Simulation summary

- Y₄PbTe₃ (I4/mmm): r2SCAN+rVV10 magnetic moment per atom 0.00 μ_B/atom
- Sc3Ni6Sn5 (Immm), neutral Ni vacancy: DFT (r2SCAN) change in net magnetic moment per vacancy 0.00 μ_B
- Ti₂HfN₄ (Cmcm), (001) face: DFT (PBEsol) surface energy 1.69 J m⁻²
- GaPt₆Fe₅ (Immm), (121) face: DFT (r2SCAN) workfunction 4.50 eV
- Ag2BeSnS4 (I-4): DFT (r2SCAN) ΔEf -0.55 eV atom⁻¹
- SnAl₂Te (P-4m2): r2SCAN+rVV10 V/N 30.1 Å3/atom
- Zn2GeO4 (Pnma): HSE06 with spin-orbit coupling where it matters, over all directions CBM effective mass 0.34 m0
- Ta₃GdO₉ (P2₁/m): r2SCAN+rVV10 magnetic moment per atom 0.00 μ_B/atom
- PrPt4B (P6/mmm), (10-10) surface: DFT (r2SCAN) surface energy 1.61 J m⁻²
- FeCu₅O₈ (P-1): r2SCAN+U modulus of rigidity (G) 46 GPa, modulus of elasticity in tension 123 GPa
- V₂MgO₅ (Cmcm): r2SCAN+rVV10 crystallographic density Dx 3.43 g/cm^3, E_hull (compound itself excluded from the hull) 54 meV per atom, cohesive energy Ec 5.99 eV atom⁻¹
- ZnMg₂S₃ (Cmc2₁), (110) face: DFT (r2SCAN) ionisation energy 6.73 eV
- AuAl31O48 (R3): PBE0 (remark: the magnetic order is undecided) magnetic moment per atom 0.03 μ_B/atom
- BeAg₂SiO₄ (Pca2₁): hybrid DFT (HSE06) magnetic moment per atom 0.00 μ_B/atom
- In₂HgCu₂S₅ (C222₁): DFT (r2SCAN) bulk modulus 70 GPa
- AlGeSe₃ (P-31m): DD-r2SCANH with spin-orbit coupling calculated electronic band gap 2.47 eV
- ordered In₀.₅Al₀.₅N (Pna2₁), copper on the aluminum site: r2SCAN, against HSE06's band edges position of the defect's donor level below E_CBM 1.68 eV, EA − EV 1.96 eV, distance of the deepest charge transition level from the closer band edge 1.10 eV
- aragonite-type BaCO₃: hybrid DFT (HSE06) calculated minimum vertical gap between the valence and conduction bands 6.28 eV, calculated E_gap with SO coupling 6.28 eV, crystallographic density Dx 4.25 g/cm^3, E_hull (compound itself excluded from the hull) -400 meV per atom; vs measured: density 4.29 g/cm³ (293 K)
- Nb₂O₅ (Cmcm): hybrid DFT (HSE06) magnetic moment per atom 0.00 μ_B/atom
- Pb₄Th₅ (P6₃/mcm): DFT (r2SCAN) modulus of rigidity (G) 42 GPa, modulus of elasticity in tension 106 GPa
- CoEr₆Te₂ (Amm2), (031) face, non-spin-polarized: DFT (PBEsol) surface energy 0.96 J m⁻²
- GaTaO3 (C2/m): hybrid DFT (HSE06) calculated minimum vertical gap between the valence and conduction bands 3.20 eV, calculated E_gap with SO coupling 2.99 eV
- Be₁₆Si₁₆As₃₁N (C2): r2SCANh magnetic moment per atom 0.00 μ_B/atom
- SnZrCu₂ (P6₃/mmc): DFT (r2SCAN) bulk modulus 128 GPa
- Pd₂Mn (Cmmm): DFT (r2SCAN) modulus of rigidity (G) 60 GPa, modulus of elasticity in tension 160 GPa
- Bi₃Y₁₂PO₂₈ (C2/m): r2SCANh calculated electronic band gap 2.71 eV
- Cu₃As₂O₈ (P-1), (100) face: DFT (r2SCAN) surface energy 0.63 J m⁻²
- Ga₂Ag₂Se₃S (C2): HSE06 with spin-orbit coupling offset of the lowest direct bandgap above the fundamental bandgap (HSE06 hybrid functional with spin–orbit interaction) 0.00 eV, HSE06 band gap reduction due to spin-orbit coupling 0.04 eV
- Ru₃V (P6₃/mmc): DFT (r2SCAN) crystallographic density Dx 10.94 g/cm^3, E_hull (compound itself excluded from the hull) 71 meV per atom, cohesive energy Ec 6.01 eV atom⁻¹, N(EF) 1.25 per eV per atom
- MgIn2Se4 (R-3m): rev-vdW-DF2 magnetic moment per atom 0.00 μ_B/atom
- Ba2GeSe4 (P21/m): G0W0 from r2SCAN (with r2SCAN's spin-orbit coupling added) calculated Eg^dir (G0W0+SOC) 2.89 eV, calculated G0W0+SOC direct–fundamental gap difference 0.00 eV
- Hf₇SiO₁₆ (P1), fluorine interstitial defect: the study of a defect (r2SCAN, against HSE06's band edges) energy of formation of the defect with the Fermi energy at the gap centre, in the growth limit that favours it 0.41 eV, interstitial formation energy at mid-gap (elemental reference) -2.38 eV